First-principles data

1. trigonal ZrTaC in P3m1, No. 156: GGA-PBE (remark: without LO-TO splitting) highest optical phonon frequency at Γ 586 cm-1
2. tetragonal SiGe5 in I-4m2, No. 119, at 3 GPa: DFT-LDA (remark: without LO-TO splitting) highest optical phonon frequency at Γ 417 cm-1
3. NaCuSe in P4/nmm, +1.2% uniaxial strain along [110]: GGA-PBEsol (remark: without LO-TO splitting) highest optical phonon frequency at Γ 197 cm-1
4. tetragonal Ni2CN in P4/mmm, No. 123, on the lattice of V2CN: PET-OMat-S (machine-learned potential) (remark: without LO-TO splitting) highest optical phonon frequency at Γ 190 cm-1
5. trigonal ZrSi4C5 in P3m1, No. 156: MACE-MPA-0 (machine-learned potential) (remark: without LO-TO splitting) highest optical phonon frequency at Γ 815 cm-1
6. tetragonal CaBiS2F in P4/nmm, No. 129, on the lattice of SrBiS2F: PBE+D3(BJ) (remark: without LO-TO splitting) highest optical phonon frequency at Γ 368 cm-1
7. trigonal Al4PAs2Sb in P3m1, No. 156, on the lattice of Ga4PAs2Sb: GGA-PBEsol (remark: without LO-TO splitting) highest optical phonon frequency at Γ 424 cm-1
8. trigonal InGaS2 in P-3m1, No. 164, -1.5% biaxial strain in the (0001) plane: PBE+D3(BJ) (remark: without LO-TO splitting) highest optical phonon frequency at Γ 333 cm-1